Computed values

formula & space group & case & functional & result \\
\hline
Sr$_{3}$SSe$_{2}$ & #164 & P = 1 GPa & r2SCAN & lattice parameter a 4.351 Å; cell length c 10.66 Å; density 4.301 g cm⁻³; average nearest-neighbour interatomic distance 3.066 Å; shortest S–neighbor distance in the first coordination shell 3.033 Å; longest S–neighbour distance in the first coordination sphere 3.033 Å \\
PdRb$_{2}$AsP & #11 & biaxially strained by +2.4% in the (001) plane & r2SCAN & lattice parameter a 6.848 Å; lattice parameter b 6.265 Å; cell length c 7.821 Å; density 4.175 g cm⁻³; average nearest-neighbour interatomic distance 2.766 Å; shortest P–neighbor distance in the first coordination shell 2.293 Å \\
Zn$_{3}$CaSeTe$_{3}$ & #160 & - & r2SCAN & lattice parameter a 4.382 Å; cell length c 43.70 Å; density 4.784 g cm⁻³; average nearest-neighbour interatomic distance 2.621 Å; shortest Te–neighbor distance in the first coordination shell 2.645 Å; longest Te–neighbour distance in the first coordination sphere 2.682 Å \\
BaSiN2 & I-42d & +2.4% biaxial strain in the (110) plane & r2SCAN & lattice parameter a 5.516 Å; cell length c 7.747 Å; density 5.458 g cm⁻³; average nearest-neighbour interatomic distance 2.013 Å; shortest Ba–neighbor distance in the first coordination shell 2.805 Å; longest Ba–neighbour distance in the first coordination sphere 2.875 Å \\
Mg2AgGaTe4 & I-42m & +4.5% uniaxial strain along [001] & HSE06 & lattice parameter a 6.332 Å; cell length c 13.04 Å; density 4.679 g cm⁻³; average nearest-neighbour interatomic distance 2.709 Å; shortest Mg–neighbor distance in the first coordination shell 2.806 Å; longest Mg–neighbour distance in the first coordination sphere 2.806 Å \\
half-Heusler BiRhZr & - & - & r2SCAN & lattice parameter a 6.406 Å; density 10.18 g cm⁻³; average nearest-neighbour interatomic distance 2.774 Å; shortest Rh–neighbor distance in the first coordination shell 2.774 Å; longest Rh–neighbour distance in the first coordination sphere 2.774 Å \\
Sr2TaNbF14 & Pm & +1.5% biaxial strain in the (001) plane & r2SCAN & lattice parameter a 4.946 Å; lattice parameter b 7.324 Å; cell length c 6.641 Å; density 4.949 g cm⁻³; average nearest-neighbour interatomic distance 2.015 Å; shortest Ta–neighbor distance in the first coordination shell 1.917 Å \\
BaMgB2O5 & #5 & +1% biaxial strain in the (100) plane & HSE06 & lattice parameter a 6.331 Å; lattice parameter b 9.315 Å; cell length c 4.150 Å; density 3.606 g cm⁻³; average nearest-neighbour interatomic distance 1.580 Å; shortest Ba–neighbor distance in the first coordination shell 2.716 Å \\